{"compound": "monoclinic (P21/c) ZrO2 with Gd on 6.25% of the cation sites and Ta on 6.25% of the cation sites", "system": "stress-free, one quasi-random Zr28Gd2Ta2O64 cell", "method": "DFT (LDA)", "remark": "not checked against measurements", "pseudocubic short-axis length [Å]": 5.095, "middle pseudocubic lattice parameter [Å]": 5.195, "longest pseudocubic lattice constant [Å]": 5.243}
{"compound": "tetragonal (P42/nmc) Hf0.5Zr0.5O2 co-doped with Y on 6.25% and Ti on 3.12% of the cation sites, with compensating vacancies on 1.56% of the O sites", "system": "cell and ions relaxed to zero stress, single Zr15Hf14Y2TiO63 SQS cell", "method": "DFT-r2SCAN", "remark": "not checked against measurements", "pseudocubic short-axis length [Å]": 5.092, "middle pseudocubic lattice parameter [Å]": 5.092, "longest pseudocubic lattice constant [Å]": 5.184}
{"compound": "tetragonal P42/nmc ZrO2", "system": "fully relaxed cell", "method": "DFT-HSE06", "pseudocubic short-axis length [Å]": 5.074, "middle pseudocubic lattice parameter [Å]": 5.074, "longest pseudocubic lattice constant [Å]": 5.201}
{"compound": "cerium-doped ZrO2, antipolar orthorhombic phase (Pbca), dopant concentration 25% of cation sites", "system": "cell and ions relaxed to zero stress, single Zr24Ce8O64 SQS cell", "method": "DFT-r2SCAN", "pseudocubic short-axis length [Å]": 5.169, "middle pseudocubic lattice parameter [Å]": 5.202, "longest pseudocubic lattice constant [Å]": 5.336}
{"compound": "Fe-doped monoclinic ZrO2 (P21/c) with Fe on 12.5% of cation sites and charge-compensating vacancies on 3.12% of O sites", "system": "cell and ions relaxed to zero stress, single Zr28Fe4O62 SQS cell", "method": "DFT-HSE06", "remark": "not checked against measurements", "pseudocubic short-axis length [Å]": 5.118, "middle pseudocubic lattice parameter [Å]": 5.178, "longest pseudocubic lattice constant [Å]": 5.296}
{"compound": "tetragonal (P42/nmc) ZrO2 with La on 6.25% of the cation sites, Ga on 6.25% of the cation sites and compensating vacancies on 3.12% of the O sites", "system": "stress-free, one quasi-random Zr28La2Ga2O62 cell", "method": "r2SCAN+rVV10", "remark": "not checked against measurements", "pseudocubic short-axis length [Å]": 5.114, "middle pseudocubic lattice parameter [Å]": 5.165, "longest pseudocubic lattice constant [Å]": 5.166}
{"compound": "Ba-doped monoclinic ZrO2 (P21/c) with Ba on 3.12% of cation sites and charge-compensating vacancies on 1.56% of O sites", "system": "on a (001) polar-phase template at +3% epitaxial strain, in its own energetically favored orientation, one Zr31BaO63 quasirandom configuration", "method": "r2SCAN+rVV10", "remark": "not checked against measurements", "pseudocubic short-axis length [Å]": 5.125, "middle pseudocubic lattice parameter [Å]": 5.214, "longest pseudocubic lattice constant [Å]": 5.450}
{"compound": "Sm-doped, O-deficient tetragonal HfO2 (P42/nmc) with Sm on 6.25% of cation sites and compensating vacancies on 1.56% of O sites", "system": "cell and ions relaxed to zero stress, single Hf30Sm2O63 SQS cell", "method": "r2SCAN+rVV10", "remark": "not checked against measurements; the tetragonal cell is distorted, and is tetragonal only on average", "pseudocubic short-axis length [Å]": 5.079, "middle pseudocubic lattice parameter [Å]": 5.108, "longest pseudocubic lattice constant [Å]": 5.139}
{"compound": "Pca2₁ ZrO2 with 3.12% Sr on cation sites, compensated by vacancies on 1.56% of O sites", "system": "on a (111) polar-phase template at -3% epitaxial strain, in its own energetically favored orientation, one Zr31SrO63 quasirandom configuration", "method": "DFT-PBEsol", "remark": "not checked against measurements", "pseudocubic short-axis length [Å]": 5.018, "middle pseudocubic lattice parameter [Å]": 5.038, "longest pseudocubic lattice constant [Å]": 5.201}
{"compound": "monoclinic P21/c phase of Hf0.5Zr0.5O2 with 6.25 cat.% Sc, a compensating O-vacancy site fraction of 1.56% and an uncompensated one of 3.12%", "system": "cell and ions relaxed to zero stress, single Hf15Zr15Sc2O61 SQS cell", "method": "DFT-r2SCAN", "remark": "not checked against measurements", "pseudocubic short-axis length [Å]": 5.137, "middle pseudocubic lattice parameter [Å]": 5.193, "longest pseudocubic lattice constant [Å]": 5.297}
{"compound": "Gd-doped monoclinic ZrO2 (P21/c) with Gd on 6.25% of cation sites and charge-compensating vacancies on 1.56% of O sites", "system": "on a (001) polar-phase template at 0% epitaxial strain, in its own energetically favored orientation, one Zr30Gd2O63 quasirandom configuration", "method": "DFT-r2SCAN", "remark": "not checked against measurements", "pseudocubic short-axis length [Å]": 5.099, "middle pseudocubic lattice parameter [Å]": 5.292, "longest pseudocubic lattice constant [Å]": 5.349}
{"compound": "O-deficient antipolar orthorhombic (Pbca) Hf0.25Zr0.75O2 with 6.25% of the O sites vacant, uncompensated", "system": "cell and ions relaxed to zero stress, single Zr24Hf8O60 SQS cell", "method": "r2SCAN+rVV10", "remark": "not checked against measurements", "pseudocubic short-axis length [Å]": 5.027, "middle pseudocubic lattice parameter [Å]": 5.030, "longest pseudocubic lattice constant [Å]": 5.250}
{"compound": "polar orthorhombic (Pca21) HfO2 with Mg on 3.12% of the cation sites and compensating vacancies on 1.56% of the O sites", "system": "clamped to the polar phase's (001) plane at -3% biaxial strain, in its own lowest orientation, one quasi-random Hf31MgO63 cell", "method": "DFT-PBEsol", "remark": "not checked against measurements", "pseudocubic short-axis length [Å]": 4.865, "middle pseudocubic lattice parameter [Å]": 5.064, "longest pseudocubic lattice constant [Å]": 5.281}
{"compound": "Hf0.5Zr0.5O2 in the monoclinic P21/c structure, Ge content 6.25% of cation sites, uncompensated oxygen-vacancy content 3.12% of oxygen sites", "system": "cell and ions relaxed to zero stress, single Hf15Zr15Ge2O62 SQS cell", "method": "DFT (LDA)", "remark": "not checked against measurements", "pseudocubic short-axis length [Å]": 5.072, "middle pseudocubic lattice parameter [Å]": 5.144, "longest pseudocubic lattice constant [Å]": 5.249}
{"compound": "monoclinic (P21/c) HfO2 with Ba on 3.12% of the cation sites and compensating vacancies on 1.56% of the O sites", "system": "clamped to the polar phase's (001) plane at -2% biaxial strain, in its own lowest orientation, one quasi-random Hf31BaO63 cell", "method": "DFT (LDA)", "remark": "not checked against measurements", "pseudocubic short-axis length [Å]": 4.879, "middle pseudocubic lattice parameter [Å]": 5.098, "longest pseudocubic lattice constant [Å]": 5.298}
{"compound": "monoclinic (P21/c) ZrO2 with Gd on 12.5% of the cation sites, Ce on 6.25% of the cation sites and compensating vacancies on 3.12% of the O sites", "system": "stress-free, one quasi-random Zr26Gd4Ce2O62 cell", "method": "r2SCAN+rVV10", "remark": "not checked against measurements", "pseudocubic short-axis length [Å]": 5.224, "middle pseudocubic lattice parameter [Å]": 5.234, "longest pseudocubic lattice constant [Å]": 5.394}